Calculated properties

Task: estimate the r²SCAN result for orthorhombic Hf3ZrN2 (hafnium zirconium nitride) (Amm2) (using the ZrTi3N2 cell parameters).
Answer: D(E) averaged from about 0.2 eV below to about 0.2 eV above EF 0.390 states/eV per atom